Computed values

Q: What does PET-OMat-S (machine-learned potential) give for Ru4Ag2CuNi5 (space group Cm, no. 8)?
A: The isotropic shear modulus μ (Hill approximation) is 52.75 GPa, the Hill Young's modulus EH is 143.8 GPa, the highest phonon frequency at q = 0 for the cell used in the calculation is 282.6 1/cm, the enthalpy of mixing ΔH_mix from the Amm2 end members Ru2AgCu3 and Ru2AgNi3 is 8.548 meV/atom, the polycrystalline Poisson's ratio ν (Hill average) is 0.363 and the longitudinal wave speed cL in a polycrystal is 4.901 km/s.

Task: estimate the PET-MAD-S 1.6 (machine-learned potential) result for ScCuB (space group Cmcm).
Answer: isotropic shear modulus μ (Hill approximation) 67.98 GPa, Hill Young's modulus EH 171.9 GPa, polycrystalline Poisson's ratio ν (Hill average) 0.264, longitudinal wave speed cL in a polycrystal 6.380 km/s, vt (polycrystal) 3.611 km/s and Debye temperature ΘD from the average sound velocity 512.9 K

Task: estimate the PBEsol result for Y4CoAg (space group C2/c, no. 15).
Answer: isotropic shear modulus μ (Hill approximation) 18.66 GPa, Hill Young's modulus EH 50.41 GPa, polycrystalline Poisson's ratio ν (Hill average) 0.351, longitudinal wave speed cL in a polycrystal 3.717 km/s, vt (polycrystal) 1.780 km/s and Debye temperature ΘD from the average sound velocity 205.0 K

Task: estimate the MACE-MPA-0 (machine-learned potential) result for CoNiCu2 (space group P3m1, no. 156).
Answer: isotropic shear modulus μ (Hill approximation) 65.57 GPa, Hill Young's modulus EH 173.0 GPa, c11 264.9 GPa, c12 132.5 GPa, c13 88.43 GPa and c33 291.0 GPa

Q: What does PET-MAD-S 1.6 (machine-learned potential) give for GeSi8C (space group R3m, no. 160)?
A: The isotropic shear modulus μ (Hill approximation) is 59.13 GPa, the Hill Young's modulus EH is 147.4 GPa, the c11 is 169.4 GPa, the c12 is 58.48 GPa, the c13 is 49.12 GPa and the c33 is 222.3 GPa.

Q: What does PET-MAD-S 1.6 (machine-learned potential) give for Ba3Sr2SnS6 (space group C2, no. 5)?
A: The isotropic shear modulus μ (Hill approximation) is 24.80 GPa, the Hill Young's modulus EH is 62.32 GPa, the highest phonon frequency at q = 0 for the cell used in the calculation is 246.8 1/cm, the enthalpy of mixing ΔH_mix from the C2/m end members Ba5SnS6 and Sr5SnS6 is 6.674 meV/atom, the polycrystalline Poisson's ratio ν (Hill average) is 0.256 and the longitudinal wave speed cL in a polycrystal is 4.277 km/s.

Task: estimate the PET-OMAD-S (machine-learned potential) result for AgSbS2 (space group P2/c, no. 13).
Answer: isotropic shear modulus μ (Hill approximation) 16.42 GPa, Hill Young's modulus EH 44.38 GPa, polycrystalline Poisson's ratio ν (Hill average) 0.352, longitudinal wave speed cL in a polycrystal 3.490 km/s, vt (polycrystal) 1.669 km/s and Debye temperature ΘD from the average sound velocity 203.5 K

Task: estimate the SevenNet-0 (machine-learned potential) result for CoRh2Se2S2 (space group Imma, no. 74).
Answer: isotropic shear modulus μ (Hill approximation) 21.66 GPa, Hill Young's modulus EH 60.35 GPa, highest phonon frequency at q = 0 for the cell used in the calculation 319.1 1/cm, polycrystalline Poisson's ratio ν (Hill average) 0.393, longitudinal wave speed cL in a polycrystal 4.338 km/s and vt (polycrystal) 1.821 km/s